First-principles data

Crystal  Space group  Method  Remark  Result
orthorhombic Nb$_{2}$SrKO$_{6}$F  Immm, no. 71  r²SCAN  -  gap slope with pressure 21.8 meV/GPa; calculated gap slope with log volume -1.46 eV; calculated least direct gap slope with log volume -0.92 eV; hydrostatic bulk modulus 66.8 GPa
monoclinic V$_{2}$La$_{5}$KO$_{13}$  C2/m, no. 12  r²SCAN  -  gap slope with pressure -30.0 meV/GPa; calculated gap slope with log volume 2.96 eV; calculated least direct gap slope with log volume 2.96 eV; hydrostatic bulk modulus 98.6 GPa
trigonal Mo$_{2}$RhAgO$_{8}$  P-3m1, no. 164  r²SCAN  -  gap slope with pressure -0.7 meV/GPa; calculated gap slope with log volume 0.04 eV; calculated least direct gap slope with log volume 0.17 eV; hydrostatic bulk modulus 63.4 GPa
tetragonal Ti$_{2}$CaSrN$_{4}$  P4mm, no. 99  r²SCAN  -  gap slope with pressure -7.6 meV/GPa; calculated gap slope with log volume 1.03 eV; calculated least direct gap slope with log volume 1.03 eV; hydrostatic bulk modulus 136 GPa
C2H7N7  Pnma  r²SCAN+rVV10  -  gap slope with pressure -286 meV/GPa; calculated gap slope with log volume 3.44 eV; calculated least direct gap slope with log volume 3.44 eV; hydrostatic bulk modulus 12.0 GPa
wurtz-stannite FeCu$_{2}$SiS$_{4}$  -  r²SCAN  -  gap slope with pressure -6.4 meV/GPa; calculated gap slope with log volume 0.54 eV; calculated least direct gap slope with log volume 0.51 eV; log moment slope with log volume 0.16; hydrostatic bulk modulus 85.0 GPa
ZnNi2IrO6  R3  r²SCAN+U  -  gap slope with pressure -12.5 meV/GPa; calculated gap slope with log volume 2.12 eV; calculated least direct gap slope with log volume 2.55 eV; log moment slope with log volume 0.67; hydrostatic bulk modulus 169 GPa
AgScS2  R-3m  r²SCAN  -  gap slope with pressure -69.6 meV/GPa; calculated gap slope with log volume 4.01 eV; calculated least direct gap slope with log volume 3.74 eV; hydrostatic bulk modulus 57.5 GPa
monoclinic samarium oxymolybdate  C2/c, no. 15  r²SCAN  4f levels left out  gap slope with pressure -27.7 meV/GPa; calculated gap slope with log volume 3.26 eV; calculated least direct gap slope with log volume 2.28 eV; hydrostatic bulk modulus 118 GPa
monoclinic CuC$_{2}$N$_{8}$·H$_{2}$O  C2/c, no. 15  r²SCAN  -  gap slope with pressure -13.0 meV/GPa; calculated gap slope with log volume 0.41 eV; calculated least direct gap slope with log volume 0.41 eV; log moment slope with log volume 0.00; hydrostatic bulk modulus 31.6 GPa
CaBiSbO6  P-31c  r²SCAN  -  gap slope with pressure 28.5 meV/GPa; calculated gap slope with log volume -2.51 eV; calculated least direct gap slope with log volume -2.70 eV; hydrostatic bulk modulus 87.9 GPa
tetragonal SnMnAg$_{2}$S$_{4}$  I-4, no. 82  r²SCAN  -  gap slope with pressure 10.2 meV/GPa; calculated gap slope with log volume -0.59 eV; calculated least direct gap slope with log volume -0.59 eV; log moment slope with log volume 0.08; hydrostatic bulk modulus 57.6 GPa
monoclinic AsSeS  P2$_{1}$, no. 4  r²SCAN+rVV10  -  gap slope with pressure -191 meV/GPa; calculated gap slope with log volume 2.39 eV; calculated least direct gap slope with log volume 2.46 eV; hydrostatic bulk modulus 12.5 GPa
rhombohedral MgAs$_{2}$Se$_{4}$  R-3m, no. 166  r²SCAN+rVV10  -  gap slope with pressure -67.3 meV/GPa; calculated gap slope with log volume 2.50 eV; calculated least direct gap slope with log volume 4.91 eV; hydrostatic bulk modulus 37.1 GPa
monoclinic GeTaF$_{7}$  P2$_{1}$/m, no. 11  r²SCAN+rVV10  -  gap slope with pressure -40.4 meV/GPa; calculated gap slope with log volume 1.23 eV; calculated least direct gap slope with log volume 1.07 eV; hydrostatic bulk modulus 30.3 GPa
BaCuZn2F8  P-1  r²SCAN  -  gap slope with pressure -74.2 meV/GPa; calculated gap slope with log volume 2.84 eV; calculated least direct gap slope with log volume 3.01 eV; log moment slope with log volume 0.15; hydrostatic bulk modulus 38.3 GPa
triclinic HoTe$_{2}$O$_{5}$Cl  P-1, no. 2  r²SCAN+rVV10  4f levels left out  gap slope with pressure -47.3 meV/GPa; calculated gap slope with log volume 1.56 eV; calculated least direct gap slope with log volume 1.56 eV; hydrostatic bulk modulus 32.9 GPa
triclinic C$_{12}$H$_{4}$N$_{2}$S$_{2}$  P-1, no. 2  r²SCAN+rVV10  -  gap slope with pressure -202 meV/GPa; calculated gap slope with log volume 2.46 eV; calculated least direct gap slope with log volume 2.50 eV; hydrostatic bulk modulus 12.2 GPa
InGaSiF6  P3m1  r²SCAN  -  gap slope with pressure -254 meV/GPa; calculated gap slope with log volume 4.23 eV; calculated least direct gap slope with log volume 4.23 eV; hydrostatic bulk modulus 16.7 GPa
antarcticite (CaCl$_{2}$·6H$_{2}$O)  -  r²SCAN+rVV10  -  gap slope with pressure 107 meV/GPa; calculated gap slope with log volume -2.93 eV; calculated least direct gap slope with log volume -2.93 eV; hydrostatic bulk modulus 27.3 GPa
monoclinic In$_{3}$LaSe$_{6}$  P2$_{1}$/m, no. 11  r²SCAN+rVV10  -  gap slope with pressure 70.1 meV/GPa; calculated gap slope with log volume -4.14 eV; calculated least direct gap slope with log volume -4.02 eV; hydrostatic bulk modulus 59.0 GPa
monoclinic Sn$_{3}$Zn$_{3}$Cu$_{6}$Se$_{4}$S$_{8}$  Cm, no. 8  r²SCAN  -  gap slope with pressure 35.9 meV/GPa; calculated gap slope with log volume -2.60 eV; calculated least direct gap slope with log volume -2.60 eV; hydrostatic bulk modulus 72.6 GPa
triclinic C$_{28}$H$_{24}$N$_{2}$S$_{2}$  P-1, no. 2  r²SCAN+rVV10  -  gap slope with pressure -149 meV/GPa; calculated gap slope with log volume 1.72 eV; calculated least direct gap slope with log volume 2.17 eV; hydrostatic bulk modulus 11.6 GPa
AgCN  R3m  r²SCAN+rVV10  -  gap slope with pressure -168 meV/GPa; calculated gap slope with log volume 2.70 eV; calculated least direct gap slope with log volume 2.69 eV; hydrostatic bulk modulus 16.1 GPa
rhombohedral SnCoF$_{6}$  R-3, no. 148  r²SCAN+U  -  gap slope with pressure -8.7 meV/GPa; calculated gap slope with log volume 0.18 eV; calculated least direct gap slope with log volume 0.43 eV; log moment slope with log volume -0.01; hydrostatic bulk modulus 21.2 GPa
monoclinic C$_{3}$H$_{8}$O$_{6}$P$_{2}$Zn  P2$_{1}$/c, no. 14  r²SCAN+rVV10  -  gap slope with pressure 78.7 meV/GPa; calculated gap slope with log volume -1.90 eV; calculated least direct gap slope with log volume -1.60 eV; hydrostatic bulk modulus 24.1 GPa
orthorhombic PbCaSr  Pnma, no. 62  r²SCAN  -  gap slope with pressure -36.1 meV/GPa; calculated gap slope with log volume 1.08 eV; calculated least direct gap slope with log volume 1.10 eV; hydrostatic bulk modulus 29.9 GPa
orthorhombic SnZrSe$_{3}$  Pnma, no. 62  r²SCAN+rVV10  -  gap slope with pressure -73.7 meV/GPa; calculated gap slope with log volume 1.95 eV; calculated least direct gap slope with log volume 2.05 eV; hydrostatic bulk modulus 26.5 GPa
melilite-type CoBa$_{2}$Ge$_{2}$O$_{7}$  -  r²SCAN+U  -  gap slope with pressure 7.8 meV/GPa; calculated gap slope with log volume -0.64 eV; calculated least direct gap slope with log volume -0.53 eV; log moment slope with log volume 0.01; hydrostatic bulk modulus 82.6 GPa
triclinic C$_{12}$H$_{12}$CdN$_{12}$  P-1, no. 2  r²SCAN+rVV10  -  gap slope with pressure -116 meV/GPa; calculated gap slope with log volume 1.24 eV; calculated least direct gap slope with log volume 0.95 eV; hydrostatic bulk modulus 10.6 GPa
C28H24CoN4O10  P-1  r²SCAN+rVV10  -  gap slope with pressure -2.9 meV/GPa; calculated gap slope with log volume 0.05 eV; calculated least direct gap slope with log volume 0.05 eV; hydrostatic bulk modulus 15.8 GPa
C14H15ClO2S  P-1  r²SCAN+rVV10  -  gap slope with pressure -90.9 meV/GPa; calculated gap slope with log volume 1.16 eV; calculated least direct gap slope with log volume 0.98 eV; hydrostatic bulk modulus 12.8 GPa